Relaxed structures from a DFT study of Ni on In's site at the In core of the Lomer edge dislocation in InP (F-43m)

They can include metastable forms and reference structures, such as a clean host or a free molecule. Learned potentials proposed many of the starting structures, and made any amorphous part.

The defect in the dipole's cell (In279NiP280, net moment 3 μB), relaxed in r2SCAN:
560
Lattice="20.6708 -20.9767 -2.0937 20.6722 20.9767 2.0832 0 0 16.707" pbc="T T T"
In 20.716 -18.76 -0.005
P 22.874 -17.259 -0.008
P 18.736 -17.211 -0.006
In 21.273 -12.776 -0.007
In 25.416 -12.811 -0.016
In 17.216 -12.651 -0.005
In 13.134 -12.452 -0.004
P 27.587 -11.379 -0.021
P 23.359 -11.269 -0.008
P 19.289 -11.204 -0.005
P 11.023 -11.1 -0.003
P 15.237 -11.104 -0.004
In 8.945 -6.936 -0.002
In 13.1 -6.936 -0.004
In 17.191 -6.831 -0.004
In 21.199 -6.74 -0.006
In 25.357 -6.741 -0.008
In 29.582 -6.657 -0.01
In 33.806 -6.655 -0.01
P 11.023 -5.557 -0.003
P 6.941 -5.433 -0.002
P 15.104 -5.432 -0.004
P 19.12 -5.221 -0.005
P 23.234 -5.224 -0.006
P 27.413 -5.176 -0.007
P 35.974 -5.175 -0.009
P 31.693 -5.062 -0.008
In 9.527 -1.357 -0.003
In 12.506 -1.355 -0.003
In 1.586 -0.76 0
In 5.745 -0.825 -0.001
In 16.29 -0.82 -0.004
In 20.453 -0.758 -0.005
In 24.672 -0.732 -0.006
In 38.711 -0.733 -0.01
In 28.961 -0.648 -0.007
In 34.424 -0.648 -0.009
P 10.982 3.366 1.886
In 8.982 7.94 2.022
In 13.102 7.988 2.037
P 20.236 -20.206 2.082
In 23.132 -15.783 2.08
In 19.009 -15.745 2.083
P 21.115 -14.251 2.082
P 25.289 -14.317 2.077
P 17.121 -14.084 2.084
In 19.3 -9.756 2.082
In 23.37 -9.764 2.079
In 27.561 -9.82 2.066
In 11.023 -9.699 2.087
In 15.225 -9.702 2.084
P 8.921 -8.332 2.089
P 13.125 -8.333 2.087
P 17.272 -8.253 2.083
P 25.461 -8.266 2.077
P 21.317 -8.22 2.082
P 29.624 -8.211 2.077
In 11.022 -4.195 2.109
In 7.047 -4.017 2.084
In 14.994 -4.015 2.082
In 18.887 -3.757 2.084
In 23.007 -3.737 2.082
In 27.256 -3.664 2.08
In 36.129 -3.663 2.079
In 31.692 -3.513 2.08
P 9.102 -2.608 2.139
P 12.939 -2.604 2.138
P 5.265 -2.263 2.085
P 16.773 -2.259 2.082
P 20.868 -2.213 2.082
P 25.037 -2.205 2.082
P 38.346 -2.205 2.078
P 29.359 -2.116 2.081
P 34.025 -2.116 2.079
In 8.589 2.062 2.073
In 13.431 2.08 2.062
In 4.239 2.196 2.09
In 17.794 2.203 2.084
In 21.995 2.219 2.083
In 26.095 2.251 2.082
In 37.29 2.251 2.078
In 29.916 2.758 2.08
In 33.47 2.757 2.08
P 6.486 3.603 2.074
P 15.543 3.616 2.066
P 19.836 3.719 2.082
P 23.977 3.765 2.082
P 27.807 4.069 2.081
P 35.579 4.069 2.079
P 31.693 4.471 2.08
In 17.312 8.176 2.079
In 21.45 8.203 2.082
In 25.504 8.326 2.081
In 29.584 8.524 2.081
P 11.026 9.595 2.079
P 15.158 9.63 2.082
P 19.367 9.715 2.083
P 23.433 9.775 2.082
P 27.483 9.873 2.081
In 25.525 14.145 2.082
In 17.363 14.242 2.085
In 21.518 14.239 2.083
P 19.484 15.756 2.084
P 23.596 15.755 2.083
P 14.086 0.659 4.142
In 11.016 4.809 4.095
In 20.708 -18.762 4.171
P 22.863 -17.258 4.17
P 18.731 -17.211 4.171
In 21.266 -12.775 4.17
In 25.401 -12.809 4.166
In 17.212 -12.65 4.172
In 13.133 -12.451 4.174
P 27.556 -11.351 4.168
P 23.35 -11.264 4.169
P 19.284 -11.202 4.172
P 11.022 -11.1 4.176
P 15.235 -11.102 4.174
In 8.94 -6.934 4.181
In 13.105 -6.934 4.18
In 17.189 -6.829 4.171
In 21.2 -6.74 4.17
In 25.359 -6.743 4.165
In 29.581 -6.658 4.166
In 33.804 -6.656 4.166
P 11.023 -5.569 4.201
P 6.938 -5.431 4.175
P 15.106 -5.428 4.173
P 19.122 -5.222 4.171
P 23.236 -5.226 4.168
P 27.413 -5.177 4.168
P 35.972 -5.176 4.167
P 31.692 -5.063 4.168
In 9.65 -1.19 4.207
In 12.387 -1.186 4.206
In 1.576 -0.76 4.177
In 5.737 -0.826 4.177
In 16.297 -0.818 4.171
In 20.463 -0.759 4.172
In 24.677 -0.734 4.17
In 38.706 -0.733 4.167
In 28.963 -0.649 4.169
In 34.422 -0.648 4.168
P 7.942 0.645 4.152
P 3.759 0.744 4.174
P 18.277 0.75 4.167
P 22.475 0.771 4.17
P 26.694 0.828 4.17
P 36.69 0.829 4.166
P 30.576 1.375 4.169
P 32.81 1.375 4.168
In 6.666 5.097 4.162
In 15.372 5.104 4.16
In 19.581 5.197 4.17
In 23.707 5.233 4.171
In 27.694 5.505 4.169
In 35.693 5.504 4.168
In 31.694 5.824 4.169
P 8.921 6.445 4.167
P 13.118 6.451 4.158
P 17.425 6.663 4.167
P 21.6 6.727 4.17
P 25.595 6.893 4.17
P 29.588 7.133 4.169
P 33.8 7.134 4.168
In 11.023 11.156 4.162
In 15.166 11.175 4.168
In 19.351 11.217 4.171
In 23.418 11.222 4.17
In 27.493 11.275 4.17
P 17.264 12.722 4.172
P 25.446 12.724 4.17
P 13.093 12.768 4.172
P 21.403 12.759 4.171
In 19.708 17.241 4.172
In 23.826 17.218 4.172
P 21.845 18.762 4.171
P 11.021 3.226 6.232
P 20.233 -20.207 6.26
In 23.128 -15.783 6.259
In 19.007 -15.745 6.26
P 25.283 -14.313 6.259
P 21.112 -14.249 6.26
P 17.12 -14.084 6.26
In 19.298 -9.754 6.26
In 23.365 -9.763 6.259
In 27.549 -9.802 6.258
In 11.023 -9.696 6.264
In 15.225 -9.701 6.264
P 8.918 -8.333 6.27
P 13.127 -8.333 6.269
P 17.271 -8.25 6.26
P 25.452 -8.257 6.258
P 21.314 -8.218 6.26
P 29.621 -8.208 6.257
In 11.024 -4.125 6.266
In 7.058 -4.01 6.265
In 14.986 -4.007 6.263
In 18.892 -3.755 6.259
In 23.013 -3.741 6.259
In 27.259 -3.666 6.258
In 36.126 -3.664 6.256
In 31.692 -3.514 6.257
P 9.073 -2.579 6.266
P 12.971 -2.575 6.264
P 5.258 -2.269 6.261
P 16.783 -2.263 6.255
P 20.878 -2.216 6.258
P 25.042 -2.206 6.258
P 38.342 -2.206 6.255
P 29.361 -2.117 6.258
P 34.023 -2.117 6.256
In 8.514 2.017 6.256
In 13.525 2.023 6.255
In 4.219 2.188 6.265
In 17.822 2.191 6.261
In 22.005 2.216 6.26
In 26.099 2.25 6.259
In 37.287 2.25 6.255
In 29.916 2.757 6.257
In 33.47 2.757 6.257
P 6.463 3.614 6.261
P 15.578 3.618 6.258
P 19.85 3.721 6.259
P 23.982 3.766 6.259
P 27.808 4.069 6.258
P 35.578 4.07 6.256
P 31.693 4.471 6.257
In 8.947 8.004 6.254
In 13.096 8.004 6.251
In 17.313 8.171 6.257
In 21.45 8.203 6.259
In 25.504 8.327 6.258
In 29.583 8.526 6.258
P 11.022 9.606 6.26
P 15.158 9.628 6.26
P 19.365 9.713 6.259
P 23.432 9.775 6.258
P 27.482 9.875 6.259
In 25.527 14.147 6.257
In 17.36 14.24 6.26
In 21.516 14.238 6.26
P 19.481 15.754 6.26
P 23.594 15.753 6.259
In 20.708 -18.762 8.348
P 22.863 -17.258 8.349
P 18.731 -17.211 8.349
In 21.266 -12.774 8.349
In 17.215 -12.653 8.35
P 27.556 -11.351 8.348
P 23.35 -11.264 8.349
P 19.284 -11.201 8.349
P 15.237 -11.106 8.35
In 17.191 -6.829 8.35
In 21.2 -6.738 8.349
In 29.581 -6.658 8.349
In 33.804 -6.657 8.347
P 19.123 -5.22 8.349
P 23.238 -5.226 8.349
P 27.414 -5.177 8.347
P 35.971 -5.176 8.345
P 31.692 -5.063 8.346
In 16.312 -0.832 8.349
In 20.47 -0.762 8.348
In 24.681 -0.735 8.347
In 38.704 -0.734 8.343
In 28.964 -0.649 8.346
In 34.421 -0.649 8.345
P 14.101 0.631 8.35
P 18.286 0.744 8.348
P 22.48 0.771 8.348
P 26.696 0.828 8.347
P 36.689 0.828 8.344
P 30.576 1.375 8.345
P 32.81 1.375 8.345
In 15.384 5.106 8.35
In 19.586 5.196 8.349
In 23.708 5.232 8.347
In 27.694 5.504 8.346
In 35.693 5.504 8.345
In 31.694 5.824 8.345
P 17.431 6.666 8.349
P 21.602 6.728 8.348
P 25.595 6.893 8.346
P 29.588 7.133 8.346
P 33.8 7.133 8.345
In 15.165 11.175 8.35
In 19.349 11.215 8.349
In 23.418 11.223 8.346
In 27.491 11.276 8.349
P 17.263 12.721 8.349
P 25.445 12.725 8.346
P 21.401 12.758 8.348
In 19.703 17.24 8.349
In 23.821 17.219 8.348
P 21.838 18.76 8.347
In 25.401 -12.809 8.351
In 13.133 -12.452 8.35
P 11.022 -11.101 8.351
In 8.95 -6.917 8.351
In 13.097 -6.917 8.35
In 25.359 -6.743 8.351
P 11.024 -5.539 8.351
P 6.933 -5.433 8.351
P 15.111 -5.429 8.35
In 9.651 -1.216 8.35
In 12.391 -1.213 8.35
In 1.572 -0.762 8.353
In 5.73 -0.836 8.352
P 7.94 0.627 8.351
P 3.756 0.742 8.353
In 11.021 4.807 8.35
In 6.659 5.104 8.352
P 8.921 6.446 8.351
P 13.121 6.447 8.35
In 11.022 11.163 8.351
P 13.093 12.769 8.35
P 20.236 -20.206 10.438
In 23.132 -15.783 10.438
In 19.009 -15.745 10.438
P 21.115 -14.25 10.437
P 25.289 -14.317 10.44
P 17.121 -14.085 10.439
In 19.3 -9.754 10.439
In 23.37 -9.763 10.439
In 11.023 -9.696 10.438
In 15.227 -9.701 10.436
P 8.919 -8.334 10.433
P 13.128 -8.334 10.432
P 17.273 -8.251 10.439
P 25.461 -8.266 10.44
P 21.317 -8.219 10.438
P 29.624 -8.211 10.438
In 11.024 -4.125 10.435
In 7.058 -4.01 10.437
In 14.986 -4.007 10.437
In 18.892 -3.755 10.438
In 23.012 -3.738 10.437
In 27.259 -3.664 10.436
In 36.127 -3.663 10.433
In 31.693 -3.513 10.434
P 9.073 -2.579 10.435
P 12.971 -2.575 10.436
P 5.258 -2.269 10.443
P 16.783 -2.262 10.443
P 20.877 -2.215 10.438
P 25.042 -2.205 10.436
P 38.343 -2.205 10.432
P 29.361 -2.116 10.435
P 34.024 -2.116 10.433
In 8.514 2.017 10.446
In 13.525 2.023 10.444
In 4.219 2.188 10.441
In 17.822 2.191 10.437
In 22.005 2.217 10.436
In 37.287 2.25 10.432
In 26.099 2.25 10.435
In 29.916 2.757 10.434
In 33.47 2.757 10.434
P 6.463 3.614 10.443
P 15.577 3.618 10.442
P 19.85 3.721 10.438
P 23.982 3.766 10.436
P 27.808 4.069 10.434
P 35.578 4.07 10.433
P 31.693 4.471 10.434
In 8.947 8.004 10.448
In 13.096 8.004 10.45
In 17.313 8.171 10.442
In 21.449 8.204 10.437
In 25.501 8.325 10.435
In 29.583 8.525 10.435
P 11.022 9.606 10.441
P 15.158 9.628 10.44
P 19.365 9.714 10.439
P 23.432 9.776 10.436
P 27.48 9.87 10.435
In 25.526 14.146 10.435
In 17.359 14.24 10.438
In 21.515 14.238 10.436
P 19.48 15.754 10.437
P 23.592 15.753 10.436
In 27.562 -9.819 10.45
P 11.021 3.226 10.469
In 20.716 -18.76 12.525
P 22.874 -17.26 12.526
P 18.737 -17.211 12.526
In 21.273 -12.775 12.527
In 25.416 -12.81 12.533
In 17.216 -12.65 12.527
In 13.135 -12.451 12.527
P 27.587 -11.379 12.537
P 23.359 -11.268 12.526
P 19.289 -11.203 12.527
P 11.023 -11.1 12.526
P 15.237 -11.103 12.526
In 8.941 -6.934 12.521
In 13.106 -6.934 12.52
In 17.19 -6.829 12.528
In 21.2 -6.739 12.526
In 25.358 -6.741 12.525
In 29.582 -6.657 12.525
In 33.806 -6.655 12.524
P 11.023 -5.569 12.5
P 6.939 -5.43 12.527
P 15.107 -5.429 12.526
P 19.122 -5.222 12.526
P 23.236 -5.225 12.525
P 27.413 -5.176 12.524
P 35.973 -5.174 12.522
P 31.693 -5.061 12.523
In 9.651 -1.19 12.493
In 12.387 -1.186 12.495
In 1.577 -0.76 12.529
In 5.738 -0.826 12.527
In 16.297 -0.818 12.528
In 20.462 -0.758 12.525
In 24.677 -0.733 12.524
In 38.707 -0.733 12.52
In 28.963 -0.648 12.523
In 34.422 -0.648 12.522
P 3.76 0.744 12.532
P 18.277 0.751 12.53
P 22.475 0.772 12.526
P 26.694 0.828 12.524
P 36.691 0.829 12.521
P 30.576 1.375 12.523
P 32.81 1.375 12.522
In 6.666 5.097 12.541
In 15.372 5.105 12.539
In 19.581 5.197 12.527
In 23.706 5.232 12.525
In 27.694 5.504 12.523
In 35.694 5.504 12.522
In 31.694 5.824 12.522
P 8.92 6.446 12.536
P 13.118 6.451 12.543
P 17.425 6.663 12.531
P 21.6 6.727 12.526
P 25.594 6.892 12.524
P 29.588 7.133 12.523
P 33.8 7.133 12.522
In 11.023 11.156 12.539
In 15.166 11.175 12.532
In 19.351 11.217 12.527
In 23.418 11.223 12.525
In 27.492 11.276 12.521
P 17.264 12.722 12.527
P 25.446 12.725 12.524
P 13.092 12.768 12.529
P 21.402 12.76 12.525
In 19.704 17.241 12.525
In 23.822 17.219 12.524
P 21.838 18.761 12.525
P 7.942 0.645 12.551
P 14.086 0.659 12.557
In 11.015 4.809 12.606
P 20.244 -20.207 14.614
In 23.157 -15.782 14.613
In 19.019 -15.744 14.614
P 21.131 -14.255 14.613
P 25.327 -14.33 14.612
P 17.127 -14.085 14.614
In 19.3 -9.755 14.614
In 23.369 -9.763 14.613
In 27.556 -9.815 14.612
In 11.023 -9.699 14.614
In 15.225 -9.702 14.614
P 8.921 -8.332 14.614
P 13.126 -8.333 14.612
P 17.272 -8.253 14.615
P 25.458 -8.262 14.612
P 21.316 -8.219 14.613
P 29.623 -8.211 14.611
In 11.022 -4.195 14.593
In 7.048 -4.017 14.619
In 14.994 -4.015 14.618
In 18.887 -3.756 14.614
In 23.007 -3.737 14.613
In 27.256 -3.663 14.612
In 36.129 -3.663 14.61
In 31.693 -3.512 14.611
P 9.103 -2.607 14.562
P 12.939 -2.604 14.563
P 5.266 -2.263 14.619
P 16.773 -2.259 14.617
P 20.869 -2.213 14.614
P 25.038 -2.204 14.613
P 38.347 -2.205 14.609
P 29.359 -2.116 14.612
P 34.025 -2.116 14.61
In 8.589 2.062 14.629
In 13.43 2.08 14.638
In 4.239 2.196 14.615
In 17.794 2.204 14.613
In 21.994 2.219 14.613
In 26.095 2.251 14.612
In 37.29 2.251 14.609
In 29.915 2.757 14.611
In 33.47 2.757 14.611
P 6.486 3.603 14.63
P 15.542 3.616 14.633
P 19.836 3.72 14.616
P 23.976 3.765 14.614
P 27.807 4.069 14.612
P 35.579 4.069 14.61
P 31.693 4.47 14.611
In 17.312 8.176 14.62
In 21.45 8.204 14.614
In 25.504 8.327 14.612
In 29.584 8.525 14.611
P 11.026 9.595 14.623
P 15.158 9.63 14.619
P 19.367 9.715 14.615
P 23.433 9.775 14.613
P 27.483 9.874 14.611
In 25.528 14.147 14.613
In 17.362 14.242 14.615
In 21.517 14.239 14.614
P 19.483 15.756 14.614
P 23.595 15.754 14.613
In 8.982 7.941 14.68
In 13.102 7.988 14.664
P 10.982 3.364 14.814
P 7.995 0.625 16.705
P 14.031 0.634 16.703
P 3.773 0.75 16.706
P 18.262 0.755 16.702
P 22.466 0.772 16.702
P 26.69 0.828 16.701
P 36.694 0.828 16.697
P 30.575 1.375 16.699
P 32.81 1.375 16.699
Ni 11.102 4.85 16.703
In 6.753 5.118 16.705
In 15.317 5.148 16.703
In 19.57 5.199 16.702
In 23.703 5.233 16.701
In 27.694 5.505 16.7
In 35.698 5.505 16.698
In 31.696 5.824 16.699
P 9.103 6.285 16.705
P 13.008 6.386 16.705
P 17.413 6.663 16.703
P 21.595 6.725 16.702
P 25.593 6.892 16.7
P 29.589 7.133 16.699
P 33.803 7.133 16.698
In 11.025 11.157 16.704
In 15.171 11.178 16.704
In 19.352 11.218 16.703
In 23.419 11.223 16.701
In 27.494 11.275 16.7
P 17.268 12.725 16.703
P 25.447 12.724 16.701
P 13.095 12.77 16.704
P 21.404 12.76 16.702
In 19.708 17.241 16.702
In 23.826 17.219 16.701
P 21.845 18.763 16.702
